First-principles data

BeZnTe₂ (space group P3m1), (11-20) face, 8.2 Å thick by r2SCAN+rVV10 -> ionization potential (IP) 5.65 eV
Y₄CoPd (space group C2/c) by HSE (remark: doubtful: it includes the strain energy of another functional's geometry) -> formation energy -0.30 eV atom⁻¹
Sc5Al3N8 (space group P2/m), O substituting for N (site 2 of 4), 1 in 16 by HSE -> calculated width of the largest electronic gap close to E_F 1.498 eV, calculated HOMO-LUMO gap 0.000 eV
Gd₂SCl₄ (space group C2/c) by GGA-PBEsol -> magnetic moment per atom 2.00 Bohr magnetons per atom
Y₄PdGa₁₂ (space group Im-3m) by r2SCAN+D3(BJ) -> density of states N(E) averaged over approximately E_F ± 0.4 eV 0.243 states/eV per atom
Sc₂IrCu (space group P4/mmm), neutral Ir_Cu center, supercell size: 32 atoms by GGA-PBEsol -> density of states N(E) averaged over approximately E_F ± 0.4 eV 0.560 states/eV per atom
IrCo3 (space group P-6m2), (11-20) surface, 6.4 Å film by HSE -> magnetic moment per atom 1.67 Bohr magnetons per atom
YCu3P2 (space group P-3m1), (11-20) surface, 3.9 Å film by GGA-PBEsol -> surface formation energy 1.15 J/m2
infinite-layer SrCuO₂ (space group P4/mmm), Sr-site vanadium, sublattice concentration 1/8 by HSE -> density of states N(E) averaged over approximately E_F ± 0.4 eV 0.079 states/eV per atom, spin polarization P close to the Fermi level -97.40 %, total magnetic moment per cell 9 μ_B, maximum site-projected spin moment 1.736 μ_B
CsRbOsO4 (space group I-4) by HSEsol+SOC -> calculated min. direct gap 2.705 eV
Ba₃Cr₂O₈ (space group R-3m), Ca_Ba center (6-fold site), sublattice concentration 1/6 by r²SCAN -> substitution energy E_sub 0.47 eV
HfZr₂VTe₈ (space group P2/m), neutral v_Te center (site 1 of 4), vs. pure elements, 24 atoms/cell by PET-OMat-S (machine-learned potential) (remark: doubtful: it includes the strain energy of another functional's geometry) -> E_form 1.52 eV